DFT results

Compound, Space group, System, Theory, E_vac − E_CBM [eV]
ThGeO₄, I4₁/amd, "(100) face, top layer O, then ThGeO₂, from the bulk band edges", HSE06, 2.51
Ru₂Si₃, Pbcn, "(100) face, top layer a half-occupied layer of Si, then Si and Ru, from the bulk band edges", HSE06, 3.94
CuAu-I In₀.₅Al₀.₅As, -, "(100) face, top layer InAs, then AlAs, from the bulk band edges", HSE06, 3.83
ordered Mg₀.₇₅Zn₀.₂₅Te, P4̄3m, "(210) face, top layer Te, then 2 Mg, from the bulk band edges", HSE06, 3.49
Cs₂Bi₂MnS₅, Pnma, "(100) face, top layer Cs, then Cs and S, from the bulk band edges", HSE06, 0.51
CaScO(AsO₄), C2/c, "(112̄) face, top layer O, then O and O, from the bulk band edges", HSE06, 3.82
C₂₀H₁₂Cd₃N₁₄S₆, P1̄, "(001) face, top layer S (out of NS), then 2 H (out of H₂N), C, 2 C, N (out of H₂N), CN, H, N (out of NS) and Cd, from the bulk band edges", HSE06, 3.71
VO₂, P4/ncc, "(001) face, top layer VO₂, then VO₂, from the bulk band edges", HSE06, 3.97